DFT results

Formula	Case	Theory	Remark	Result
*MoCl5 → *MoCl4 + *Cl on CH3*-precovered Mo(321), 7.2 CH3* nm⁻²	cell cross-section 1.11 nm^2	harmonic transition-state theory on RPBE//rev-vdW-DF2	the layer rearranges into a higher form than its reference, and a lower one may exist; the search may have missed a lower arrangement of the layer; may be too fast, as any rise to the separated fragments isn't counted; the reactant is unbound in this method, so this means little	log10 of the rate constant of the forward reaction in s⁻¹ at 200 °C 10.1; log10 of the rate constant of the forward reaction in s⁻¹ at 300 °C 10.5; log10 of the rate constant of the forward reaction in s⁻¹ at 400 °C 10.9
CH3O* → HCHO* + H* on the Al-terminated NiAl(100) surface	-	harmonic transition-state theory on rev-vdW-DF2	this method missed its lab check on barriers	log10 of the rate constant of the forward reaction in s⁻¹ at 200 °C -0.1; log10 of the rate constant of the forward reaction in s⁻¹ at 300 °C 2.1; log10 of the rate constant of the forward reaction in s⁻¹ at 400 °C 3.7; log10 of the reverse reaction rate per site in s⁻¹ at unit coverages and 300 °C 1.0
surface reaction CH3CCH_ads → CH3CC_ads + H_ads on RuAl(110), Al/Ru termination	-	harmonic transition-state theory on rev-vdW-DF2	this method missed its lab check on barriers	log10 of the rate constant of the forward reaction in s⁻¹ at 200 °C 4.6; log10 of the rate constant of the forward reaction in s⁻¹ at 300 °C 6.4; log10 of the rate constant of the forward reaction in s⁻¹ at 400 °C 7.6; log10 of the reverse reaction rate per site in s⁻¹ at unit coverages and 300 °C 7.4; log10 γ at 300 °C, γ = reaction probability per gas-surface collision 0.0
loss of NO from adsorbed Co(CO)3(NO), giving Co(CO)3* and NO*, on Si-terminated CoSi2(111) already carrying 5.4 CH3 per nm²	cell cross-section 1.12 nm^2	harmonic transition-state theory on rev-vdW-DF2	this method missed its lab check on clean surfaces' barriers; the surface itself rearranges; may be too fast, as any rise to the separated fragments isn't counted	log10 of the rate constant of the forward reaction in s⁻¹ at 200 °C 8.7; log10 of the rate constant of the forward reaction in s⁻¹ at 300 °C 9.4; log10 of the rate constant of the forward reaction in s⁻¹ at 400 °C 9.9
reaction Rh(EtCp)(CO)2* + O* → Rh(cyclo[C(CHCH3)CHCHCHCH])(CO)2* + OH* on Rh(111) precovered with 7.6 O per nm²	cell cross-section 1.57 nm^2	harmonic transition-state theory on rev-vdW-DF2	this method missed its lab check on clean surfaces' barriers; the layer rearranges into a higher form than its reference, and a lower one may exist; the layer has a lower arrangement that the search missed; the search may have missed a lower arrangement of the layer; may be too fast, as any rise to the separated fragments isn't counted	log10 of the forward rate constant in s⁻¹ at 200 °C, per site at unit coverages 6.8; log10 of the forward rate constant in s⁻¹ at 300 °C, per site at unit coverages 7.8; log10 of the forward rate constant in s⁻¹ at 400 °C, per site at unit coverages 8.5
surface reaction Mo(CO)2* → Mo(CO)* + CO* on tetragonal MoSi2(110) (Mo/Si termination)	-	harmonic transition-state theory on RPBE//rev-vdW-DF2	-	log10 of the rate constant of the forward reaction in s⁻¹ at 200 °C 6.8; log10 of the rate constant of the forward reaction in s⁻¹ at 300 °C 7.9; log10 of the rate constant of the forward reaction in s⁻¹ at 400 °C 8.7; log10 of the reverse reaction rate per site in s⁻¹ at unit coverages and 300 °C 11.3
the reaction Ir(MeCp)(cod)* + O* → Ir(cod)* + cyclo[C(CH3)(O)CHCHCHCH]* on Ir(111) precovered with 7.4 O per nm²	1.61 nm² cell, cod: 1,5-cyclooctadiene	harmonic transition-state theory on optB88-vdW//rev-vdW-DF2	the same calculation in rev-vdW-DF2 missed its lab check on clean surfaces' barriers; includes a transfer of charge that depends on the cell, and is probably overstated; the barrier may be too high, as the path starts above the reactants' lowest state; the path may rise further; only an estimate, as no saddle converged; may be too fast, as any rise to the separated fragments isn't counted	log10 of the forward rate constant in s⁻¹ at 200 °C, per site at unit coverages -15.4; log10 of the forward rate constant in s⁻¹ at 300 °C, per site at unit coverages -10.4; log10 of the forward rate constant in s⁻¹ at 400 °C, per site at unit coverages -6.9
SiHCl3* → SiHCl2* + Cl* on Ni/Si-terminated NiSi(111) with 1.9 EtCp/nm² preadsorbed	cell cross-section 1.54 nm^2	harmonic transition-state theory on r2SCAN+rVV10//rev-vdW-DF2	the same calculation in rev-vdW-DF2 missed its lab check on clean surfaces' barriers; the layer rearranges into a higher form than its reference, and a lower one may exist	log10 of the rate constant of the forward reaction in s⁻¹ at 200 °C 0.8; log10 of the rate constant of the forward reaction in s⁻¹ at 300 °C 2.8; log10 of the rate constant of the forward reaction in s⁻¹ at 400 °C 4.2; log10 of the reverse reaction rate per site in s⁻¹ at unit coverages and 300 °C -11.3; log10(reaction probability per collision from the gas) at 300 °C, site blocking by the layer ignored -8.8
the reaction Zr(CH3CH(CH2)CH3)CpCl2* → ZrCpCl2* + CH3CH(CH2)CH3* on Al-terminated D023-ZrAl3(110)	-	harmonic transition-state theory on r2SCAN+rVV10//rev-vdW-DF2	the same calculation in rev-vdW-DF2 missed its lab check on barriers; the barrier may be too low, as DFT didn't follow the whole path	log10 of the rate constant of the forward reaction in s⁻¹ at 200 °C 11.4; log10 of the rate constant of the forward reaction in s⁻¹ at 300 °C 11.6; log10 of the rate constant of the forward reaction in s⁻¹ at 400 °C 11.7; log10 of the reverse reaction rate per site in s⁻¹ at unit coverages and 300 °C 3.5
the reaction CH3OH* → CH2OH* + H* on Ru(0001) precovered with 2.5 acac per nm²	1.59 nm² cell, acac: acetylacetonate	harmonic transition-state theory on rev-vdW-DF2	this method missed its lab check on clean surfaces' barriers; the barrier may be too high, as the path starts above the reactants' lowest state	log10 of the rate constant of the forward reaction in s⁻¹ at 200 °C 1.3; log10 of the rate constant of the forward reaction in s⁻¹ at 300 °C 3.2; log10 of the rate constant of the forward reaction in s⁻¹ at 400 °C 4.5; log10 of the reverse reaction rate per site in s⁻¹ at unit coverages and 300 °C 1.8; log10(reaction probability per collision from the gas) at 300 °C, site blocking by the layer ignored -7.0
Cl transfer from adsorbed Ti(CH3)Cl to the Si/Ti-terminated C54-TiSi2(131) surface (unit cell with a < b < c) to give Ti(CH3)* and Cl*	-	harmonic transition-state theory on optB88-vdW//rev-vdW-DF2	the same calculation in rev-vdW-DF2 missed its lab check on barriers	log10 of the rate constant of the forward reaction in s⁻¹ at 200 °C -0.7; log10 of the rate constant of the forward reaction in s⁻¹ at 300 °C 1.7; log10 of the rate constant of the forward reaction in s⁻¹ at 400 °C 3.4; log10 of the reverse reaction rate per site in s⁻¹ at unit coverages and 300 °C 9.8
the reaction Hf(N(CH3)2)CpN* → HfCpN* + N(CH3)2* on Hf/N-terminated HfN(100)	-	harmonic transition-state theory on RPBE//rev-vdW-DF2	-	log10 of the rate constant of the forward reaction in s⁻¹ at 200 °C -0.9; log10 of the rate constant of the forward reaction in s⁻¹ at 300 °C 1.6; log10 of the rate constant of the forward reaction in s⁻¹ at 400 °C 3.3; log10 of the reverse reaction rate per site in s⁻¹ at unit coverages and 300 °C 4.2
the reaction AlH(CH3)Cl* → Al(CH3)Cl* + H* on Al-terminated Ni2Al3(10-11)	-	harmonic transition-state theory on r2SCAN+rVV10//rev-vdW-DF2	the same calculation in rev-vdW-DF2 missed its lab check on barriers	log10 of the rate constant of the forward reaction in s⁻¹ at 200 °C 7.6; log10 of the rate constant of the forward reaction in s⁻¹ at 300 °C 8.6; log10 of the rate constant of the forward reaction in s⁻¹ at 400 °C 9.3; log10 of the reverse reaction rate per site in s⁻¹ at unit coverages and 300 °C 10.3; log10 γ at 300 °C, γ = reaction probability per gas-surface collision 0.0
elementary step Al(C2H5)2I* → Al(C2H5)I* + C2H5* over Al/Cu-terminated η2-CuAl(001) with lattice axes ordered b < c < a	-	harmonic transition-state theory on r2SCAN+rVV10//rev-vdW-DF2	the same calculation in rev-vdW-DF2 missed its lab check on barriers	log10 of the rate constant of the forward reaction in s⁻¹ at 200 °C 10.5; log10 of the rate constant of the forward reaction in s⁻¹ at 300 °C 10.9; log10 of the rate constant of the forward reaction in s⁻¹ at 400 °C 11.1; log10 of the reverse reaction rate per site in s⁻¹ at unit coverages and 300 °C 10.3; log10 γ at 300 °C, γ = reaction probability per gas-surface collision 0.0
reaction iPr-amd* → CH3CH(CH3)NC(CH3)NC(CH3)CH3* + H* on Al/Cu-terminated θ-CuAl2(101)	iPr-amd: N,N'-diisopropylacetamidinate	harmonic transition-state theory on rev-vdW-DF2	this method missed its lab check on barriers; the barrier may be too low, as DFT didn't follow the whole path	log10 of the rate constant of the forward reaction in s⁻¹ at 200 °C -0.4; log10 of the rate constant of the forward reaction in s⁻¹ at 300 °C 1.8; log10 of the rate constant of the forward reaction in s⁻¹ at 400 °C 3.5; log10 of the reverse reaction rate per site in s⁻¹ at unit coverages and 300 °C 4.1
SiHCl3* → SiCl3* + H* on Si-terminated PtSi(011) (b < a < c) with 6.3 Cl nm⁻² preadsorbed	cell cross-section 1.58 nm^2	harmonic transition-state theory on optB88-vdW//rev-vdW-DF2	the same calculation in rev-vdW-DF2 missed its lab check on clean surfaces' barriers; the surface itself rearranges; may be too fast, as any rise to the separated fragments isn't counted	log10 of the rate constant of the forward reaction in s⁻¹ at 200 °C -3.7; log10 of the rate constant of the forward reaction in s⁻¹ at 300 °C -1.1; log10 of the rate constant of the forward reaction in s⁻¹ at 400 °C 0.8; log10(reaction probability per collision from the gas) at 300 °C, site blocking by the layer ignored -13.5